Computed values

Calculations on Hf4ZrN5 (I4/mmm) (+1% biaxial strain in the (001) plane) with DFT (LDA) yield a cell volume per atom of 11 Å³/atom.

Calculations on Ga2AlP3 (I-4m2) (on the lattice of Ga2AlAs3) with SevenNet-l3i5 (machine-learned potential) yield an arithmetic mean of the Voigt and Reuss shear moduli of 40.28 GPa, a Young's modulus (Voigt–Reuss–Hill average) of 90.39 GPa, a C11 of 97.78 GPa, a C12 of 3.15 GPa, a C13 of 18.79 GPa and a C33 of 81.62 GPa.

With revPBE, we obtain for In4GaAlN6 (Cm) (-2% uniaxial strain along [001]) an elastic strain energy of 2.928 meV atom⁻¹ and a σ (uniaxial, tension positive) of -3.150 GPa.

With DFT-PBEsol, we obtain for L10 CuNi (+2% uniaxial strain along [100]) a lattice parameter c of 3.496 Å, a ρ_calc of 9.346 g/cm^3, an average nearest-neighbour interatomic distance of 2.470 Å, a min. Cu–1NN distance of 2.470 Å, a longest Cu bond length in the first coordination shell of 2.515 Å and a mean lateral strain ε_lat of -0.689 %.

Calculations on HfZr3O8 (I-42m) (+1.5% biaxial strain in the (110) plane, other dimensions held) with DFT-r2SCAN yield a calculated energy band gap of 4.7 eV.

Calculations on Sr2TiRuO6 (I4/m) with HSEsol yield a calculated energy band gap of 0.0 eV.

Calculations on Ga3P2As (Imm2) (on the lattice of In3P2As) with MACE-MPA-0 (machine-learned potential) yield an arithmetic mean of the Voigt and Reuss shear moduli of 28.28 GPa, a Young's modulus (Voigt–Reuss–Hill average) of 55.66 GPa, a νH of -0.016, a longitudinal sound velocity vl (polycrystalline) of 4.004 km s⁻¹, a polycrystalline transverse sound velocity of 2.853 km s⁻¹ and a θD from elastic constants of 304.5 K.

Calculations on V4Fe4Ga7 (I4/mmm) with DFT-PBE yield a max. atomic spin moment ms of 1.760 Bohr magnetons.

With DFT (LDA), we obtain for HfTiBr8 (P2) (on the lattice of HfTiCl8) a calculated Eg (direct) of 1.574 eV.

With vdW-DF-cx, we obtain for Ta3Zn (Pmm2) an electronic density of states near the Fermi level (within about 0.2 eV) of 0.898 states/eV per atom and a Fermi-surface average of vF of 3.008 10⁵ m/s.

With PBE+D3(BJ), we obtain for InGa3Te4 (P3m1) (-2% uniaxial strain along [1-100]) a mean lateral strain ε_lat of 0.514 %.

With PBE+D3(BJ), we obtain for TaNb3S8 (P2/m) a cell volume per atom of 19 Å³/atom.